1. a-InGaZnO4 cooled at a rate of 3 × 10¹² K/s, Zn atom (bonded to 5 O at 1.94 to 2.39 Å), undefected host, quenched structure no. 1: r2SCAN (remark: such values missed their lab check; a learned potential made the glass) nuclear quadrupole coupling constant C_Q of ⁶⁷Zn -19.1 MHz, quadrupolar asymmetry 0.60
2. Si(100)(2×1)-H, one H atop each dimer atom, etch step (*Si)2(*SiH)SiH + HCl(g) → (*Si)2(*SiH)SiCl + H2(g) (HCl replacing H), in-plane supercell area: 1.18 nm2: rev-vdW-DF2//r2SCAN+rVV10 (remark: r2SCAN+rVV10 missed its lab check on barriers) energy barrier from the adsorbed state 1.16 eV, transition state energy with respect to the separated reactants 0.99 eV, backward barrier from the adsorbed product state 1.89 eV, largest cumulative energy rise from any state to a later one on the reaction and desorption pathway 1.16 eV
3. Br-doped 2H-WS2 (P63/mmc) with 1% of S sites substituted (3.7×10²⁰ cm⁻³), bulk layered material, ordered neutral dopants, lattice constants fixed at pristine r2SCAN+rVV10 values, SOC neglected: TASK on r2SCAN+rVV10 geometries (remark: not checked against measurements; its carriers are neither clearly free nor bound) magnetic moment per dopant atom 0.91 μ_B, Br magnetic moment 0.04 μ_B, magnetic moment on the neighbours of Br 0.59 μ_B
4. gaseous Si(CH2CH3)(CH3)3: ωB97X-D3(BJ) permanent electric dipole moment (μ) 0.05 D
5. clean Pt(111), MoCl5 adsorbed on a full inhibitor layer of acetylacetone (enol) (bound by Hacac → C5H7O2* + ½ H2; 2.4 per nm²), less one molecule per cell,, 1.67 nm² periodic slab model: r2SCAN+rVV10 nearest-neighbour distance from the molecule's Cl to surface Pt 2.41 angstrom, nearest-neighbour distance from the molecule's Mo to surface Pt 2.51 angstrom, Δz of the precursor's Mo from the undisturbed layer's top heavy atom, positive above it -1.0 angstrom, net charge of the adsorbed molecule by Bader charge analysis -0.70 e
6. Si4O5N2 film on the Si(001) substrate, model's 7 Si atoms bonded to three Si and one O in the Si in a stack: PBEsol on HSE06 geometries (remark: atoms' shifts narrowly missed their lab check; one small model of the interface; the frozen core made Si's shifts 12% too large in test molecules) ⟨ΔEB⟩ of Si 2p (initial state, zero at the mean line inside the Si) 0.46 eV, min. initial-state Si 2p CLS (vs. Si interior average) 0.16 eV, Si 2p ΔBE_max (initial state, vs. Si-interior mean) 0.89 eV
7. interstitial Al atom in amorphous SiOC with 9% C and no H, defect charge 0, ensemble average over cells: r2SCAN+rVV10 on r2SCAN geometries (remark: not checked against measurements; the glass is a bond-switching model; charge or spin leaves the guest in some cells) Em for migration 10 Å away from the lowest-energy site 3.12 eV
8. isolated system of one neutral hydrogen atom and one neutral molybdenum atom, most stable electronic state found: scalar-relativistic r2SCAN highest occupied one-electron energy level at an internuclear separation of 0.05 Å -3.59 eV, highest occupied one-electron energy level at an internuclear separation of 0.07 Å -3.68 eV, highest occupied one-electron energy level at an internuclear separation of 0.1 Å -3.95 eV, highest occupied one-electron energy level at an internuclear separation of 0.125 Å -4.13 eV, highest occupied one-electron energy level at an internuclear separation of 0.15 Å -4.15 eV, highest occupied one-electron energy level at an internuclear separation of 0.2 Å -4.02 eV
9. gas-phase reaction PH2(iBu) → PH + isobutane: ωB97M-V//PBE0-D3(BJ) (remark: not checked against measurements) heat of reaction at 298 K (ΔH, negative if exothermic) 197.7 kJ mol⁻¹, Gibbs free energy of reaction at 298 K and 1 bar 157 kJ mol⁻¹, Gibbs free energy of reaction at 500 K and 1 bar 128 kJ mol⁻¹, Gibbs free energy of reaction at 700 K and 1 bar 100 kJ mol⁻¹
10. O vacancy near the nitrided SiO2/4H-SiC interface (polar faces), in amorphous SiO2, 4.6 Å from interface 1 (nitrided SiO2 on Si-face 4H-SiC(0001)), site bonded to 2 Si: HSE06 (remark: one site in one model) total spin magnetization in charge state +1 1 μ_B, minimum Si–Si distance across the vacancy (q = +1) 4.33 angstrom, largest local magnetic moment by Hirshfeld analysis, on Si, charge state +1 0.66 μ_B
11. germanium, Rh at a substitutional site (Rh_Ge), q = -1: PBEsol (partly with r2SCAN force constants) + T-matrix (remark: not checked against measurements; rough, as its electronic state depends on the k-points; the host's gap nearly or wholly closes in this functional; the force constants are rough; sensitive to a small gap between the defect's levels) phonon frequency at the scattering resonance 0.69 THz
12. bare cubic TaN(100), distorted, methoxo(methyl)bis(methylcyclopentadienyl)hafnium adsorbed, 1.54 nm² periodic slab model: transition-state theory on optB88-vdW//r2SCAN+rVV10 (remark: not checked against measurements; a structure isn't fully relaxed; its electronic state is in doubt; the ideal slab's distortion is peculiar to this cell) Arrhenius parameter Ea of molecular desorption at 250 °C 1.98 eV, base-10 logarithm of the rate constant for desorption of the intact molecule in s⁻¹ at 150 °C -2.1, base-10 logarithm of the rate constant for desorption of the intact molecule in s⁻¹ at 250 °C 2.5, base-10 logarithm of the rate constant for desorption of the intact molecule in s⁻¹ at 350 °C 5.5, base-10 logarithm of the rate constant for desorption of the intact molecule in s⁻¹ at 450 °C 7.7
13. amorphous 1:1:2 indium-gallium-zinc oxide, O atom (bonded to 1 In and 2 Zn; 3.94 Å from the defect) at interstitial H (charge +1; as a hydroxyl; nearest metals Ga at 2.4 Å, Ga at 2.6 Å, In at 2.8 Å, Zn at 3.1 Å and In at 3.3 Å): r2SCAN (remark: such values missed their lab check; a learned potential made the glass) ¹⁷O quadrupolar coupling constant C_Q 3.85 MHz, quadrupolar asymmetry 0.46
14. a-SiO2 terminated by OH at an areal density of 4.1 nm⁻², band of the twist of CH2 bonded to C and Si (mixed with the rock of CH3 bonded to C; the lower in wavenumber of 2 such; one mode per cell) at the reacting site after the step O-H* + Si(nPr)(OMe)3 → O-Si(nPr)(OMe)2* + MeOH, slab model with a cell area of 1.5 nm²: r2SCAN+rVV10 (remark: not checked against measurements; one small patch, and a learned potential made the glass; the product may have lower forms) infrared intensity I⊥ (per cell, field perpendicular to the surface plane) 1.7 km/mol
15. 3C-SiC (F-43m), Cd on C's site, charge +4, no free-carrier scattering, 1e20 defects/cm³: HSE06 (partly with r2SCAN force constants) + T-matrix and Boltzmann transport (remark: the same calculation in r2SCAN missed its lab check on dopants that give free carriers; from a small supercell, whose images affect the defect strongly; rough, as an atom is too loosely held to be harmonic) average phonon-defect scattering rate at 2 THz due to the mass difference only 1.1 ns⁻¹, average phonon-defect scattering rate at 3 THz due to the mass difference only 8.6 ns⁻¹, average phonon-defect scattering rate at 4 THz due to the mass difference only 61 ns⁻¹, average phonon-defect scattering rate at 6 THz due to the mass difference only 330 ns⁻¹, average phonon-defect scattering rate at 8 THz due to the mass difference only 86 ns⁻¹, average phonon-defect scattering rate at 12 THz due to the mass difference only 71 ns⁻¹
16. clean surface of Al2O3 in the amorphous phase, Cl atom (bonded to Hf; Cl-Hf 2.36 Å) of intact adsorbed HfCl4, at a coverage of 0.90/nm²: PBEsol ΔSCF on r2SCAN+rVV10 geometries (remark: not checked against measurements; one small patch, and a learned potential made the glass; at best metastable, as a reacted form is lower) chemical shift ΔEb of the chlorine 2p3/2 binding energy relative to chlorine bonded to hafnium in HfCl4 vapour -1.44 eV
17. amorphous 1:2:1 indium-gallium-zinc oxide, H atom (of a hydroxyl; nearest O at 0.981 and 1.87 Å; its O has Ga at 1.92 Å (which has 4 O), Ga at 1.99 Å (5 O)) at interstitial H (charge +1; as a hydroxyl; nearest metals Ga at 2.4 Å, Ga at 2.4 Å, Ga at 2.7 Å, Ga at 2.8 Å and Ga at 3.2 Å): HSE06 on r2SCAN geometries (remark: such values missed their lab check, which had only other elements; a learned potential made the glass; includes a lasting rearrangement of the glass) ²H quadrupole coupling constant C_Q 0.244 MHz, quadrupolar asymmetry 0.10
18. Si3H8(ad) + F(ad) → SiH3SiH2SiH2(ad) + HF(ad) on PtSi(011) (Si termination, b < a < c): RPBE//rev-vdW-DF2 (remark: not checked against measurements) ΔEr (each adsorbed species calculated separately) 0.81 eV
19. gas-phase reaction SnCl2 + H2O → SnCl(OH) + HCl: PBE0-D3(BJ) (remark: not checked against measurements) heat of reaction at 298 K (ΔH, negative if exothermic) 57.5 kJ mol⁻¹, reaction entropy at 298 K and 1 bar -3 J/(mol K)
20. dissociative electron attachment to gas-phase SnH2(OH) producing SnH2⁻ and OH: B2GP-PLYP-D3(BJ)//ωB97X-D3(BJ) (remark: not checked against measurements) minimum energy thermochemically required for the reaction at 0 K 1.60 eV
21. clean Ru(0001), reaction [C3H9OSi]* + Hf(NMe2)4 → NMe2* + [C3H9OSi]Hf(NMe2)3* (Hf(NMe2)4 = tetrakis(dimethylamido)hafnium) at a full inhibitor layer of methoxytrimethylsilane (bound by SiMe3(OMe) → SiC4H11O* + ½ H2; 2.5 per nm²), at a gas pressure of 10 Pa, in a 1.57 nm² simulation cell: transition-state theory on rev-vdW-DF2//r2SCAN+rVV10 (remark: not checked against measurements; from a constrained structure, not a true saddle; with estimated vibrations) log10(k/s⁻¹) from the adsorbed state at 250 °C -3.5
22. tetragonal (P42/nmc) HfO2 doped with 6.25 at.% Ce (cation basis), epitaxially strained to the (111) plane of the polar phase at -3% biaxial strain, in its own lowest-energy orientation, single Hf30Ce2O64 SQS: LDA (remark: not checked against measurements; the tetragonal cell is distorted, and is tetragonal only on average) ⟨ε∞⟩ 5.18
23. amorphous 3:1:1 indium-gallium-zinc oxide, Ga atom (neighbours O at 1.84, 1.86, 1.91, 1.99 and 2.13 Å; nearest metal Ga at 2.95 Å), undefected host, quenched structure no. 1: r2SCAN ΔSCF (remark: not checked against measurements; a learned potential made the glass) Ga 2p chemical shift in binding energy, referenced to the average of all Ga sites in the defect-free film -0.19 eV
24. amorphous Si3N4 with 4.3×10¹⁴ cm⁻² NH2 and 4.3×10¹⁴ cm⁻² NH, Mo(CO)6 adsorbed on a full inhibitor layer of butanoic acid (bound by nPrCOOH + NH2* → C4H7O2* + NH3; 4.3 per nm²), less one molecule per cell,, 1.16 nm² periodic slab model: r2SCAN+rVV10 (remark: not checked against measurements; one patch of a glass that a learned potential made; the slab has a lower form) adsorption energy of the intact molecule, negative when bound -0.65 eV